Simulation summary

HSE06 hybrid DFT predicts that N replacing S (3-fold site) in Ir3S8 (space group R-3) (1-in-24 replacement) (remark: doubtful: the cells may differ in a second way, such as a distortion that only some of them made, so their differences needn't come from the stated change) has a density of states within about 0.4 eV of the Fermi level of 0.033 states/eV per atom.